Computed values

tetragonal Ag5Cu2(110) [I4/mmm, tetragonal], slab thickness = 10.0 Å
functional: DFT (r2SCAN)
density of states within about 0.2 eV of the Fermi energy: 0.309 states/eV per atom

orthorhombic CaMgPd(100) [Pnma, orthorhombic], slab thickness = 14.5 Å
functional: r2SCAN+SOC
density of states within about 0.2 eV of the Fermi energy: 0.392 states/eV per atom

monoclinic Ti2Sn3Se10 [C2/m, monoclinic], two-dimensional (2D) nanosheet, 1L
functional: DFT (LDA)
remark: doubtful
density of states within about 0.2 eV of the Fermi energy: 0.244 states/eV per atom

tetragonal RhPdZnGa(110) [P4mm, tetragonal], slab thickness = 10.7 Å
functional: HSE12
density of states within about 0.2 eV of the Fermi energy: 0.254 states/eV per atom

Fe2Pt3Ni [P4/mmm]
functional: DFT-PBEsol
density of states within about 0.2 eV of the Fermi energy: 1.062 states/eV per atom
near-EF spin polarization: -25.98 %
Hill shear modulus: 106.3 GPa
VRH-averaged elastic modulus E: 277.2 GPa
C11: 435.8 GPa
C12: 107.5 GPa

tetragonal TiNb4C4(001) [I4/m, tetragonal], slab thickness = 4.4 Å
functional: DFT (LDA)
density of states within about 0.2 eV of the Fermi energy: 0.517 states/eV per atom

BaIr2B2 [I4/mmm]
functional: hybrid DFT (HSE06)
density of states within about 0.2 eV of the Fermi energy: 0.161 states/eV per atom

cubic ReAl12(001) [Im-3, cubic], slab thickness = 7.5 Å
functional: DFT (r2SCAN)
remark: doubtful
density of states within about 0.2 eV of the Fermi energy: 0.284 states/eV per atom

trigonal Ru2BiO6(11-20) [P-31m, trigonal], slab thickness = 5.2 Å
functional: DFT (r2SCAN)
density of states within about 0.2 eV of the Fermi energy: 0.574 states/eV per atom

trigonal NiCuAl4 [P-3m1, trigonal]
functional: DFT-PBEsol
density of states within about 0.2 eV of the Fermi energy: 0.362 states/eV per atom

Co2AgAl [P3m1], (11-20) surface, 5.4 Å film
functional: DFT-PBEsol
density of states within about 0.2 eV of the Fermi energy: 0.831 states/eV per atom
near-EF spin polarization: -41.34 %
largest atomic spin magnetic moment: 1.845 Bohr magnetons

hexagonal La3CoAl3Si2(10-10) [P-62m, hexagonal], slab thickness = 18.4 Å
functional: DFT-PBEsol
density of states within about 0.2 eV of the Fermi energy: 0.547 states/eV per atom

orthorhombic La2AgCu(100) [Pmn21, orthorhombic], slab thickness = 7.0 Å
functional: BEEF-vdW
density of states within about 0.2 eV of the Fermi energy: 1.188 states/eV per atom

tetragonal Sr4Mg3Ag(110) [P4/mmm, tetragonal], slab thickness = 14.3 Å
functional: HISS
density of states within about 0.2 eV of the Fermi energy: 0.727 states/eV per atom

B1 NpSb
functional: DFT-PBEsol
density of states within about 0.2 eV of the Fermi energy: 4.192 states/eV per atom
avg. Fermi velocity vF: 0.655 10⁵ m/s
near-EF spin polarization: 96.49 %
largest atomic spin magnetic moment: 3.600 Bohr magnetons
experiment: ordered moment = 2.5 μB (NaCl type, for Np)

Mg2CoSn [P63/mmc], (11-20) surface, 8.8 Å film
functional: DFT (r2SCAN)
density of states within about 0.2 eV of the Fermi energy: 0.754 states/eV per atom

hexagonal CoNiCu2(11-20) [P-6m2, hexagonal], slab thickness = 4.9 Å
functional: DFT-PBEsol
density of states within about 0.2 eV of the Fermi energy: 1.065 states/eV per atom
near-EF spin polarization: -67.20 %
largest atomic spin magnetic moment: 1.834 Bohr magnetons

ZrNb2C2 [Immm]
functional: BEEF-vdW
density of states within about 0.2 eV of the Fermi energy: 0.322 states/eV per atom

orthorhombic Sr3Ga4(010) [Immm, orthorhombic], slab thickness = 9.4 Å
functional: DFT (r2SCAN)
density of states within about 0.2 eV of the Fermi energy: 0.703 states/eV per atom

ScVB4, thin film exposing the (11-20) face, ca. 8 Å thick, outermost scandium exchanged for yttrium
functional: DFT (r2SCAN)
density of states within about 0.2 eV of the Fermi energy: 0.275 states/eV per atom

Ni2Zn2Ge, thin film exposing the (10-10) face, thickness: approx. 14 Å, indexing: ordered cell, substitution: Pd for outermost Ni
functional: hybrid DFT (HSE06)
density of states within about 0.2 eV of the Fermi energy: 0.333 states/eV per atom

SrAg2In5, thin film exposing the (010) face, thickness: approx. 12 Å, indexing: ordered cell, substitution: Ga for outermost In
functional: DFT (r2SCAN)
density of states within about 0.2 eV of the Fermi energy: 0.373 states/eV per atom

tetragonal RuS [P4/nmm, tetragonal], two-dimensional (2D) nanosheet, 2L
functional: r2SCAN+D3(BJ)
density of states within about 0.2 eV of the Fermi energy: 0.277 states/eV per atom

tetragonal Ta2MoPd [P4/mmm, tetragonal]
functional: DFT (r2SCAN)
density of states within about 0.2 eV of the Fermi energy: 0.790 states/eV per atom
avg. Fermi velocity vF: 4.373 10⁵ m/s